* LaV6Sn6 [P6/mmm]: PBEsol electronic DOS in a window of about ±0.4 eV centered on the Fermi energy 0.686 states/eV per atom
* trigonal Ru₅Rh₃Pt₂ [P3m1], Cu_Rh (site 3 of 3), 16.7% Cu doping: r2SCAN electronic DOS in a window of about ±0.4 eV centered on the Fermi energy 1.098 states/eV per atom
* CaPd4Au8 [C2/m]: BLYP electronic DOS in a window of about ±0.4 eV centered on the Fermi energy 0.370 states/eV per atom
* Sc4BiSe3 [Pmmm], neutral H interstitial, 32-atom cell: r2SCAN+SOC electronic DOS in a window of about ±0.4 eV centered on the Fermi energy 0.568 states/eV per atom
* Ti2NbRuAl4 [Pmmm]: r2SCAN+SOC electronic DOS in a window of about ±0.4 eV centered on the Fermi energy 0.605 states/eV per atom
* Ir2Ni8Zn [C2/m], Ag substituting for Ir, 1 in 6: r2SCAN+rVV10 electronic DOS in a window of about ±0.4 eV centered on the Fermi energy 1.017 states/eV per atom, spin polarisation in the vicinity of the Fermi level -49.74 %, total magnetization of the cell 18.07 μ_B, largest atomic spin magnetic moment 0.743 μ_B
* trigonal Mg₃La₃Ir₂Au [P31m]: rVV10 electronic DOS in a window of about ±0.4 eV centered on the Fermi energy 0.657 states/eV per atom
* rhombohedral Ti₃N [R3̄c]: r2SCAN+SOC electronic DOS in a window of about ±0.4 eV centered on the Fermi energy 0.725 states/eV per atom
* hexagonal Fe₆GaGe [P6̄m2], neutral V_Fe (site 2 of 2), 24-atom supercell: HISS (remark: doubtful: the cells may be in different spin or electronic states, so their differences needn't come from the stated change) electronic DOS in a window of about ±0.4 eV centered on the Fermi energy 0.291 states/eV per atom, spin polarisation in the vicinity of the Fermi level -21.85 %, total magnetization of the cell 46.88 μ_B, largest atomic spin magnetic moment 3.010 μ_B
* orthorhombic RuPt₅ [Amm2]: HSE06 (remark: doubtful: a missing or small moment may come from starting with too little spin, or none) electronic DOS in a window of about ±0.4 eV centered on the Fermi energy 1.194 states/eV per atom
* Hf3Nb3TiC7 [Cm], neutral C vacancy (site 2 of 7), 42-atom cell: HSE06 electronic DOS in a window of about ±0.4 eV centered on the Fermi energy 0.194 states/eV per atom
* In2PSb [P-1]: HSEsol electronic DOS in a window of about ±0.4 eV centered on the Fermi energy 0.254 states/eV per atom
* fluorite-type purple plague, Mg_Al, 12.5% Mg doping: HISS (remark: doubtful) electronic DOS in a window of about ±0.4 eV centered on the Fermi energy 0.324 states/eV per atom
* Ti3Ta2Al2C3 [R3m], Zn substituting for Al (next to 6 Al, 3 Ta and 3 Ti), 1 in 8: r2SCAN+SOC electronic DOS in a window of about ±0.4 eV centered on the Fermi energy 0.331 states/eV per atom
* orthorhombic Pd₅Si [Cmcm], neutral V_Pd (next to 11 Pd and 1 Si), 36-atom supercell: r2SCAN electronic DOS in a window of about ±0.4 eV centered on the Fermi energy 0.672 states/eV per atom
* orthorhombic Hf₂Zr₂CN [Cmmm], O_N, substituted fraction x = 1/4: HSE06 electronic DOS in a window of about ±0.4 eV centered on the Fermi energy 0.369 states/eV per atom
* orthorhombic TaMo₄N₅ [Amm2]: vdW-DF3-opt2 electronic DOS in a window of about ±0.4 eV centered on the Fermi energy 0.504 states/eV per atom
* ScCo3B2 [P6/mmm], Hf substituting for Sc, 1 in 6: PBEsol electronic DOS in a window of about ±0.4 eV centered on the Fermi energy 0.578 states/eV per atom
* rhombohedral HfCoPtIn [R3m], Hg_In, substituted fraction x = 1/8: optPBE-vdW electronic DOS in a window of about ±0.4 eV centered on the Fermi energy 0.564 states/eV per atom, total magnetization of the cell 0.051 μ_B, largest atomic spin magnetic moment 1.172 μ_B
* Nb3V8Al [P3m1], Ti substituting for V (site 2 of 4), 1 in 24: HSE12s electronic DOS in a window of about ±0.4 eV centered on the Fermi energy 0.890 states/eV per atom
* rhombohedral Hf₃Pd₄ [R3̄], neutral Hf_Pd (12-fold site), 28-atom supercell: PBEsol electronic DOS in a window of about ±0.4 eV centered on the Fermi energy 0.758 states/eV per atom
* monoclinic HfNbS₂Te₂ [Cm]: rVV10 (remark: doubtful: the average over energy may be far from the value at the Fermi level itself, and can even change the other way) electronic DOS in a window of about ±0.4 eV centered on the Fermi energy 0.509 states/eV per atom
* tetragonal Y₃Fe₄B₄C₃ [I4/mmm]: PBEsol electronic DOS in a window of about ±0.4 eV centered on the Fermi energy 0.528 states/eV per atom, spin polarisation in the vicinity of the Fermi level -47.43 %, shear modulus (VRH average) 88.95 GPa, Hill Young's modulus E_H 228.7 GPa, C11 271.6 GPa, C12 171.8 GPa
* tetragonal WPd₆In [P4/mmm], neutral V_W, 32-atom supercell: vdW-DF3-opt2 electronic DOS in a window of about ±0.4 eV centered on the Fermi energy 0.460 states/eV per atom
* rhombohedral B₆C [R3̄m], Ga_C, 12.5% Ga doping: HSE06 electronic DOS in a window of about ±0.4 eV centered on the Fermi energy 0.045 states/eV per atom
* V2HfTa2C5 [R3m], neutral C vacancy (next to 6 Ta), 40-atom cell: PBEsol electronic DOS in a window of about ±0.4 eV centered on the Fermi energy 0.395 states/eV per atom
* rhombohedral Fe₃PtNi₄ [R3̄m], neutral Fe_Pt, 32-atom supercell: HSE06 (remark: doubtful: the cells may be in different spin or electronic states, so their differences needn't come from the stated change) electronic DOS in a window of about ±0.4 eV centered on the Fermi energy 0.278 states/eV per atom, spin polarisation in the vicinity of the Fermi level -32.64 %, total magnetization of the cell 55.16 μ_B, largest atomic spin magnetic moment 3.326 μ_B
* tetragonal Ti₂Pt₂NiCuZn₂ [P4̄m2], neutral V_Ni, 32-atom supercell: HSE06 electronic DOS in a window of about ±0.4 eV centered on the Fermi energy 0.512 states/eV per atom
* D019 WIr₃ [P6₃/mmc]: r2SCAN+D3(BJ) electronic DOS in a window of about ±0.4 eV centered on the Fermi energy 0.528 states/eV per atom
* Ni5GeSi [P4/mmm], Al substituting for Ge, 1 in 4: PBEsol electronic DOS in a window of about ±0.4 eV centered on the Fermi energy 0.614 states/eV per atom
* tetragonal Zn₃Al [P4/mmm], Ni_Zn (next to 4 Al and 8 Zn), substituted fraction x = 1/24: PBEsol electronic DOS in a window of about ±0.4 eV centered on the Fermi energy 0.284 states/eV per atom
* orthorhombic Fe₁₂B₅Si [Immm], neutral Si_Fe (14-fold site), 36-atom supercell: PBEsol electronic DOS in a window of about ±0.4 eV centered on the Fermi energy 1.025 states/eV per atom, spin polarisation in the vicinity of the Fermi level -2.54 %, total magnetization of the cell 5.92 μ_B, largest atomic spin magnetic moment 0.981 μ_B